{"compound": "Cu2GaCrO4", "space_group": "P-3m1", "method": "GW (G0W0@r2SCAN)", "Z factor at the valence band edge": 0.69, "quasiparticle renormalization factor Z at the CBM": 0.75}
{"compound": "ordered In0.25Ga1.75O3", "space_group": "P-1", "method": "GW (G0W0@r2SCAN)", "Z factor at the valence band edge": 0.78, "quasiparticle renormalization factor Z at the CBM": 0.84, "theoretical E_gap with SO coupling [eV]": 4.60}
{"compound": "sulvanite VCu3S4", "method": "GW (G0W0@r2SCAN)", "Z factor at the valence band edge": 0.70, "quasiparticle renormalization factor Z at the CBM": 0.69}
{"compound": "AgHg2AlS4", "space_group": "I-42m", "method": "GW (G0W0@r2SCAN)", "Z factor at the valence band edge": 0.74, "quasiparticle renormalization factor Z at the CBM": 0.78}
{"compound": "ordered PbZr0.75Ti0.25O3", "space_group": "I4mm", "method": "GW (G0W0@r2SCAN)", "Z factor at the valence band edge": 0.77, "quasiparticle renormalization factor Z at the CBM": 0.83, "theoretical E_gap with SO coupling [eV]": 3.52}
{"compound": "Ag2MgGeTe4", "space_group": "I-42m", "method": "GW (G0W0@r2SCAN)", "Z factor at the valence band edge": 0.71, "quasiparticle renormalization factor Z at the CBM": 0.73}
{"compound": "ordered CuIn0.5Al0.5Te2", "space_group": "I-4", "method": "GW (G0W0@r2SCAN)", "Z factor at the valence band edge": 0.73, "quasiparticle renormalization factor Z at the CBM": 0.78}
{"compound": "CuCaAs", "space_group": "P63/mmc", "method": "GW (G0W0@HSE06)", "Z factor at the valence band edge": 0.78, "quasiparticle renormalization factor Z at the CBM": 0.79}
{"compound": "La2SeS2", "space_group": "P-3m1", "method": "GW (G0W0@r2SCAN)", "Z factor at the valence band edge": 0.77, "quasiparticle renormalization factor Z at the CBM": 0.79}
{"compound": "Cu2CdSiTe2Se2", "space_group": "Fmm2", "method": "GW (G0W0@r2SCAN)", "Z factor at the valence band edge": 0.72, "quasiparticle renormalization factor Z at the CBM": 0.76}
{"compound": "Cu3AsO4", "space_group": "P-43m", "method": "GW (G0W0@HSE06)", "Z factor at the valence band edge": 0.70, "quasiparticle renormalization factor Z at the CBM": 0.80}
{"compound": "ordered AlSb0.125As0.875", "space_group": "F-43m", "method": "GW (G0W0@r2SCAN)", "Z factor at the valence band edge": 0.78, "quasiparticle renormalization factor Z at the CBM": 0.80, "theoretical E_gap with SO coupling [eV]": 1.87}
{"compound": "In2ZnCu2S5", "space_group": "Cm", "method": "GW (G0W0@r2SCAN)", "Z factor at the valence band edge": 0.68, "quasiparticle renormalization factor Z at the CBM": 0.76}
{"compound": "stephanite (Ag5SbS4)", "method": "GW (G0W0@r2SCAN)", "Z factor at the valence band edge": 0.75, "quasiparticle renormalization factor Z at the CBM": 0.78}
{"compound": "AgAsSe2", "space_group": "R-3m", "method": "GW (G0W0@HSE06)", "Z factor at the valence band edge": 0.78, "quasiparticle renormalization factor Z at the CBM": 0.79}
{"compound": "CaAgSb", "space_group": "Pnma", "method": "GW (G0W0@HSE06)", "Z factor at the valence band edge": 0.79, "quasiparticle renormalization factor Z at the CBM": 0.78}
{"compound": "Na3PaF8", "space_group": "I4/mmm", "method": "GW (G0W0@r2SCAN)", "Z factor at the valence band edge": 0.78, "quasiparticle renormalization factor Z at the CBM": 0.76}
{"compound": "Ag2CdSnS4", "space_group": "Pmn21", "method": "GW (G0W0@r2SCAN)", "Z factor at the valence band edge": 0.75, "quasiparticle renormalization factor Z at the CBM": 0.79}
{"compound": "La2SiO5", "space_group": "C2/c", "method": "GW (G0W0@r2SCAN)", "Z factor at the valence band edge": 0.77, "quasiparticle renormalization factor Z at the CBM": 0.83}
{"compound": "InZnAgTe3", "space_group": "Cm", "method": "GW (G0W0@r2SCAN)", "Z factor at the valence band edge": 0.75, "quasiparticle renormalization factor Z at the CBM": 0.78}
{"compound": "AgCd2GaO4", "space_group": "I-42m", "method": "GW (G0W0@HSE06)", "Z factor at the valence band edge": 0.76, "quasiparticle renormalization factor Z at the CBM": 0.83}
{"compound": "Ag2GeSeS2", "space_group": "Cmc21", "method": "GW (G0W0@r2SCAN)", "Z factor at the valence band edge": 0.75, "quasiparticle renormalization factor Z at the CBM": 0.78}
{"compound": "CsUO3Cl", "space_group": "P21/m", "method": "GW (G0W0@r2SCAN)", "Z factor at the valence band edge": 0.73, "quasiparticle renormalization factor Z at the CBM": 0.69}
{"compound": "CuCd2GaSe4", "space_group": "I-42m", "method": "GW (G0W0@r2SCAN)", "Z factor at the valence band edge": 0.70, "quasiparticle renormalization factor Z at the CBM": 0.79}
{"compound": "Cu2CdSnTeSe3", "space_group": "Cm", "method": "GW (G0W0@HSE06)", "Z factor at the valence band edge": 0.73, "quasiparticle renormalization factor Z at the CBM": 0.77}